TiCu2 in Cmcm by TM => formation energy from the elements -0.09 eV per atom
ordered Si0.5Ge0.125Sn0.375 in Cmm2 by rev-vdW-DF2 (remark: doubtful: it includes the strain energy of another functional's geometry) => formation energy from the elements 0.14 eV per atom
Ta4SnC2P in P-6m2 by HSE06 => mean density of states in a window of roughly ±0.2 eV centred on EF 0.320 states/eV per atom, polycrystalline shear modulus in the Voigt-Reuss-Hill approximation 115.8 GPa, VRH-averaged elastic modulus E 295.1 GPa, elastic tensor component C11 352.0 GPa, elastic tensor component C12 113.5 GPa, elastic tensor component C13 171.2 GPa
Ba2NF in R-3m, at 8 GPa by PBEsol => frequency of the lowest Γ-point optical mode (negative values denote imaginary frequencies) 78.04 1/cm
Cd2Hg3Se5 in R3m by LDA => cell volume per atom 28.4 Å3/atom
SrCaZn in P4/nmm by WC => mean density of states in a window of roughly ±0.2 eV centred on EF 1.212 states/eV per atom
chalcopyrite ZnSnN2, at 2.5 GPa by SevenNet-l3i5+D3(BJ) (machine-learned potential) => cell volume per atom 13.4 Å3/atom
chalcopyrite-type CuPN2, +2.4% uniaxial strain along [001] by r2SCAN (remark: doubtful: two programs disagree under PBEsol) => κl,avg (300 K) 15.51 W/m-K, in-plane (⊥ c) lattice thermal conductivity at 300 K 14.48 W/m-K, directionally averaged lattice thermal conductivity at 300 K without isotope scattering 15.57 W/m-K